crystal, case, theory, remark, energy difference between the two domains (absolute value) [eV]
vacancy of O at the head-to-tail 90° domain wall on (011) in polar orthorhombic (Pca21) HfO2, "a twin that exchanges b and c, by the operation (a,c,b), charge 0, defect at (0.25, 0.75, 0.25) of the non-polar parent's cell, O site 3-fold in one domain and 4-fold in the other, one defect per 74 Å² of wall", r2SCAN+rVV10, not checked against measurements, 0.275
lanthanum substituting for aluminum at the 180-degree domain wall on (10-10) in wurtzite AlN, "zigzag inversion domain wall IDB*, defect charge 0, one defect in every 185 Å² of wall plane", r2SCAN on r2SCAN+rVV10 geometries, not checked against measurements, 0.000